DFT results

Q: What does rev-vdW-DF2//r2SCAN+rVV10 give for the reaction Mo(CO)6 → Mo(CO)5* + CO at a full inhibitor layer of methanesulfonic acid (bound by MeSO3H + OH* → CH3SO3* + H2O; 3.4 per nm²) on amorphous SiO2 with 4.1 OH per 100 Å² of surface (1.45 nm² periodic slab model) (remark: not checked against measurements; one patch of a glass that a learned potential made; the slab has a lower form)?
A: The transition-state energy relative to the separated reactants is 1.67 eV, the activation energy from the adsorbed state is 2.15 eV, the ΔE‡ shift of the TS level by the inhibitor (inhibited − uninhibited, best site on each) is 1.15 eV, the E(adsorbed products) − E(separated reactants) is 1.52 eV and the reaction energy from the separated reactants to the separated products is 1.60 eV.

Q: What does rev-vdW-DF2//r2SCAN+rVV10 give for the reaction RuCp2 → C10H9Ru* + H* (by C-H scission; RuCp2 = bis(cyclopentadienyl)ruthenium) at a full inhibitor layer of acetic acid (bound by AcOH → C2H3O2* + ½ H2; 7.6 per nm²), less one molecule per cell, on bare Ru(0001) (1.57 nm² cell) (remark: not checked against measurements)?
A: The transition-state energy relative to the separated reactants is 2.58 eV, the activation energy from the adsorbed state is 2.98 eV, the ΔE‡ shift of the TS level by the inhibitor (inhibited − uninhibited, best site on each) is 4.30 eV and the E(adsorbed products) − E(separated reactants) is 2.42 eV.